DFT results

Calculations on Ce on Zr's site in ZrO2 in Pca21 with r2SCAN (remark: this charge state isn't settled) yield a Bader charge of the Ce atom in charge state +2 of 2.41 e.
With r2SCAN, we obtain for Ce on Sc's site in cubic Sc2O3 in Ia-3 (on the 8a site with 6 O neighbours at a mean 2.12 Å) a Bader charge of the Ce atom in charge state +1 of 2.35 e and a Bader charge of the Ce atom in charge state 0 of 2.08 e.